DFT results

Si: silicon with 1 As added and 3 Si removed, in charge state −2, structure 87ce25 was studied in r²SCAN, where its E_rel (start = 0) equals -1.04 eV.